First-principles data

We ran DFT (PBEsol) on GaIn5P3Sb3 (Pmm2, no. 25) and found that its isotropic aggregate V_S is 2.266 km s⁻¹ and its θ_D from the mean sound velocity is 245.4 K.